1. Fe₂MoP₁₂ in Pbcn: r2SCAN first-order pressure coefficient of the electronic gap 4.3 meV/GPa, theoretical volume deformation potential of the band gap a_V -0.66 eV, theoretical derivative of the smallest direct gap with respect to ln V -1.10 eV, inverse volume compressibility 154 GPa
2. BaNd2CuO5 in P4/mbm: r2SCAN (remark: 4f levels left out; 4f moments left out) first-order pressure coefficient of the electronic gap 5.5 meV/GPa, theoretical volume deformation potential of the band gap a_V -0.73 eV, slope of ln(magnetic moment) vs. ln(volume) 0.10, inverse volume compressibility 134 GPa
3. ThLi₂Rb₂Te₄ in C2/m: r2SCAN+rVV10 first-order pressure coefficient of the electronic gap -61.8 meV/GPa, theoretical volume deformation potential of the band gap a_V 1.54 eV, theoretical derivative of the smallest direct gap with respect to ln V 1.60 eV, inverse volume compressibility 24.9 GPa
4. YBi3V4O16 in C222: r2SCAN first-order pressure coefficient of the electronic gap -31.9 meV/GPa, theoretical volume deformation potential of the band gap a_V 3.97 eV, inverse volume compressibility 124 GPa